Computed values

DFT (PBEsol) predicts that the (010) surface of Al5PAs3Sb (space group Imm2) (4.1 Å film) has an ionization energy of 4.98 eV. r2SCAN+D3(BJ) predicts that Sn3S2Se4 (space group C2/m) has a mean spacing of neighbouring layers of 6.166 angstrom. DFT (PBEsol) gives Ga5As4Sb (space group Cm) an atomic volume of 23.8 Å³/atom. DFT-LDA gives a sheet of α-SnO (space group P4/nmm) (1 layer) a CBM depth below vacuum of 2.49 eV. In the lab, SnO (P4/nmm) shows an electron affinity of 3.8 eV (printed film about 4 nm thick, UPS). PET-OMat-S (machine-learned potential) predicts that Ba2ZrMnO6 (space group P4/mmm) (remark: not the ground state) has a C44 of 91.43 GPa and a max. Γ phonon freq. (computed cell) of 675.1 1/cm. AM05 gives a (11-20)-oriented slab of SrGaAl (≈11 Å thick, Al → In substitution at the outermost Al sites) a workfunction of 3.41 eV. AM05 predicts that the (010) surface of LiBO2 (space group P21/c) (8.7 Å film) (remark: doubtful: it includes the strain energy of another functional's geometry) has a surface formation energy of 0.66 J/m2. r2SCAN meta-GGA gives the (11-20) surface of Cd2Hg2SeTe3 (space group R3m) (6.9 Å film) a CBM depth below vacuum of 4.12 eV.